1. tetragonal As$_4$Mo$_5$ [I4/m, tetragonal], (110) face, 20.3 Å thick: PET-OMat-S (machine-learned potential) γ$_{surf}$ 0.84 J/m²
2. 3R-WS2 [R3m], sheet, 3 layers: optB88-vdW conduction-band effective mass 0.33 m_0
3. germanium dioxide (GeO$_2$), film with its surfaces parallel to the (001) planes, ~7 Å thick: PBEsol electron affinity (EA) 6.44 eV
4. VCo2Sn [Fm-3m]: PBE net spin moment 0.75 μB per atom; vs lab value: saturation moment per atom = 0.302 μB (L2_1 Heusler)
5. monoclinic chromium(III) chloride (CrCl$_3$) [C2/m, monoclinic], freestanding sheet, 2 ML: rev-vdW-DF2 ionization potential (IP) 6.72 eV
6. Rb4CaCd3Cl12 [Im-3m]: RPBE hole effective mass m$_h$* harmonically averaged over directions 0.794 m_0
7. LaTaO4 [Cmc21], (010) surface, 22.5 Å film: PBE mean nearest-neighbour (NN) spacing 2.037 Å, distance between the top and bottom atomic planes of the slab 20.72 Å, shortest nearest-neighbor distance 1.881 Å
8. L10 NiZn, (110) face, 7.7 Å thick: PBE mean nearest-neighbour (NN) spacing 2.489 Å, distance between the top and bottom atomic planes of the slab 5.930 Å, shortest nearest-neighbor distance 2.448 Å
9. beta-Mn-type Al$_2$CMo$_3$, $\mathrm{B_{C}}$, on 1 of 4 sublattice sites: PBE density of states within about 0.4 eV of the Fermi energy 0.629 states/eV per atom
10. hexagonal yttrium nitride (YN) [P6$_3$/mmc, hexagonal], $\mathrm{Si_{N}}$, on 1 of 24 sublattice sites: r2SCAN calculated largest energy gap near the Fermi level 0.627 eV, calculated HOMO-LUMO gap 0.627 eV; vs lab value: undoped YN (Fm-3m): band gap = 1.5 eV
11. orthorhombic HfSi$_6$Ta$_2$ [C222, orthorhombic]: PBE density of states within about 0.2 eV of the Fermi energy 0.210 states/eV per atom
12. trigonal As$_2$In$_3$N [P3m1, trigonal], (11-20) face, 4.0 Å thick: r²SCAN+D3(BJ) calculated E$_g$ 1.78 eV
13. FeB-type titanium monosilicide, (001) face, 5.0 Å thick: r2SCAN γ$_{surf}$ 2.53 J/m²
14. zirconium silicate (ZrSiO$_4$), film with its surfaces parallel to the (001) planes, thickness ~13 Å, Se replacing the outermost O atoms: HSE06@PBE calculated minimum direct band gap 1.816 eV
15. fcc cobalt, (111) face, 16.2 Å thick: r2SCAN electron work function 5.06 eV; vs lab value: Co (fcc, Fm-3m): work function = 5 eV
16. cubic InSr$_3$ [Fm-3m, cubic]: LDA density of states within about 0.4 eV of the Fermi energy 0.798 states/eV per atom